Simulation summary

## amorphous indium gallium zinc oxide with an atomic ratio of In:Ga:Zn = 5:1:6, O atom (bonded to 1 In and 3 Zn; 3.20 Å from the defect) at an O vacancy (charge +2; the missing O was bonded to 1 In, 1 Ga and 1 Zn; nearest metals Zn at 2.4 Å, Ga at 2.7 Å, In at 2.8 Å, Zn at 3.2 Å and Zn at 3.3 Å)
HSE06 on r²SCAN geometries results
remark: such values missed their lab check; a learned potential made the glass; the sign means little, as η is near 1
¹⁷O C_Q: 2.04 MHz

## an isolated pair of neutral Co and Br atoms, lowest electronic state found, spin-unrestricted
scalar-relativistic LDA results
remark: unlike r2SCAN's
net number of unpaired electrons at 1 Å: 0.00

## amorphous indium gallium zinc oxide with an atomic ratio of In:Ga:Zn = 1:1:4, Zn atom (neighbours O at 1.95, 1.96 and 1.98 Å; H at 1.70 Å; nearest metal Zn at 2.86 Å; 1.7 Å from the defect) at an O vacancy holding one H (charge +1; as H on metal; the missing O was bonded to 4 Zn; nearest metals Zn at 1.9 Å, Zn at 2.1 Å, Zn at 2.4 Å, Zn at 2.8 Å and Zn at 2.9 Å)
r²SCAN ΔSCF results
remark: not checked against measurements; a learned potential made the glass; without the cell's charged background, about 0.2 eV higher per unit of positive charge
ΔBE(Zn 2p) relative to the Zn mean in the defect-free film: 0.14 eV

## wurtzite Al₀.₇₅Sc₀.₂₅N alloyed with Be at 4.17% of the metal sites and O at 4.17% of the non-metal sites, stress-free, one quasi-random Al34Sc12Be2N46O2 cell, uniform polarization reversal through the layered hexagonal structure
DFT (r2SCAN) results
remark: not checked against measurements
ferroelectric switching barrier: 133.9 meV per formula unit
energy of the polarization-reversed state with respect to the starting state, for a fixed dopant arrangement: 6.6 meV per formula unit
c-axis spontaneous polarization, half the polarization change on switching: 115.3 μC/cm2

## gas-phase reaction SbH2Et → SbH + C2H6
ωB97M-V//PBE0-D3(BJ) in PySCF results
remark: not checked against measurements
enthalpy of reaction at 298 K: 60.6 kJ/mol

## NiAl (space group #221), sodium diffusion by exchange with a vacancy, on Al's site, paired with a vacancy of Al
RPBE on r²SCAN geometries results
remark: the same calculation in r2SCAN missed its lab check; an upper bound
Q at fixed vacancy concentration: 1.62 eV

## gaseous W(O)H2⁻, doublet, anion of: dihydridooxotungsten
ωB97X-D3(BJ) results
remark: a ground state's spin is unsure
Hirshfeld atomic charge of W: -0.15 e
Hirshfeld atomic charge of O: -0.43 e
per-atom H Hirshfeld charge: -0.21 e
Hirshfeld spin population ρ_spin(W): 0.98
Hirshfeld spin population ρ_spin(O): -0.02
Hirshfeld spin on each H: 0.02

## (100) surface of HfF₄, ligand transfer F* + Hacac → acac* + HF, which hands acac to a top Hf atom (originally bonded to 6 F), 1.52 nm² cell
transition-state theory on RPBE//r²SCAN+rVV10 results
remark: r2SCAN+rVV10 missed its lab check on barriers; the products lie above the transition state
log10 of the surface reaction rate constant in s⁻¹ at 150 °C, from the adsorbed state: 6.4
log10 of the surface reaction rate constant in s⁻¹ at 250 °C, from the adsorbed state: 7.6
log10 of the surface reaction rate constant in s⁻¹ at 350 °C, from the adsorbed state: 8.5

## α-cristobalite SiO2(101) with 4.9 single silanols per nm², reaction O-Hf(NEtMe)3* → O-HfH(NEtMe)2* + MeN=CHMe (β-hydride elimination; following O-H* + Hf(NEtMe)4 → O-Hf(NEtMe)3* + HNEtMe; the grafted Hf is bonded to one O and one OH of the surface), 1.63 nm² cell
transition-state theory on RPBE//r²SCAN+rVV10 results
remark: not checked against measurements; the products lie above the transition state; the saddle may be that of another motion
lg(k/s⁻¹) at 100 °C: -7.4
lg(k/s⁻¹) at 200 °C: -3.1
lg(k/s⁻¹) at 300 °C: -0.3
lg(k/s⁻¹) at 400 °C: 1.7

## clean RuAl(110) slab, F atom (bonded to B, and to Ru of the surface; one of 2 alike) of intact adsorbed BF3, coverage 1.00 per nm²
r²SCAN ΔSCF on r²SCAN+rVV10 geometries results
remark: not checked against measurements
F 1s core-electron binding energy shift (ΔCEBE) relative to F bound to B in an isolated BF₃ molecule once the adsorbate-free substrate's work function is added: -4.27 eV
initial-state contribution to the F 1s core-level shift relative to F bonded to B in gas-phase BF₃, with the work function of the adsorbate-free surface added: -0.52 eV
F 1s core-level shift minus its initial-state part, both relative to F bonded to B in gas-phase BF₃ and with the adsorbate-free surface work function added: -3.75 eV

## elementary step CH₂NH₂* → CH₂* + NH₂* on TiN(100) with mixed N/Ti termination
rev-vdW-DF2 results
remark: not checked against measurements
reaction energy with each species adsorbed separately: 0.72 eV

## Co(acac)3/Si₂H₆ thermal ALD process for CoSi on CoSi(100) with mixed Co/Si termination, doses: 10 Pa for 2 s then 100 Pa for 10 s, with 5 s purges, acac: acetylacetonate
a mean-field microkinetic model on r²SCAN+rVV10//rev-vdW-DF2 (worse than guessing on published processes) results
remark: this model missed its lab check; the model has no sink for the precursor's carbon, so any that stays limits growth; the slab's lower magnetic state isn't used; no growth of CoSi, with solid SiO2 favoured; that may be false, as this functional puts deposition too far uphill
net Co loading per cycle at T = 100 °C: 0.00 atoms/nm²
net Si loading per cycle at T = 100 °C: 0.00 atoms/nm²
net Co loading per cycle at T = 200 °C: 0.00 atoms/nm²
net Si loading per cycle at T = 200 °C: 0.00 atoms/nm²
net Co loading per cycle at T = 300 °C: 0.00 atoms/nm²
net Si loading per cycle at T = 300 °C: 0.00 atoms/nm²

## non-crystalline HfO₂ carrying 6.7 OH per nm² of surface, N atom (bonded to 2 C) of intact adsorbed 1,2,4-triazole, coverage 0.84 per nm²
PBEsol ΔSCF on r²SCAN+rVV10 geometries results
remark: not checked against measurements; one small patch, and a learned potential made the glass
core-level N 1s binding-energy shift (relative to N bonded to 2 C in gaseous triazole): -0.93 eV

## I abstraction from SiI₂N(C(CH₃)(NCH₃))(CH₃)* by the Si-terminated NiSi₂(111) surface to give SiIN(C(CH₃)(NCH₃))(CH₃)* and I*
r²SCAN+rVV10//rev-vdW-DF2 results
remark: the same calculation in rev-vdW-DF2 missed its lab check; no saddle was found on the path
barrier along the proposed path, relative to the adsorbed reactant: 0.00 eV

## free-standing (1̄01) slab of monoclinic (P21/c) ZrO₂ with 8 cation layers, with 1 HF taken up on each face per 35 Å² cell
r²SCAN+rVV10 results
remark: not checked against measurements
average bond length of surface F bonded to 1 cation: 1.93 Å
mean Bader charge on surface fluorine atoms coordinated to 1 cation: -0.71 e
⟨M–O⟩ bond length of 3-coordinated surface O atoms: 2.11 Å
mean Bader charge of 3-coordinate oxygen at the surface: -1.31 e
average bond length of surface OH bridging 2 metal atoms: 2.20 Å
average net charge from Bader analysis of surface OH attached to 2 metal centers: -0.68 e

## gas-phase dissociative electron attachment e⁻ + SiF3(hfac) → SiF2(hfac) + F⁻, hfac: hexafluoroacetylacetonato
PBE0-D3(BJ)//ωB97X-D3(BJ) results
remark: not checked against measurements
thermodynamic threshold energy at 0 K: 0.99 eV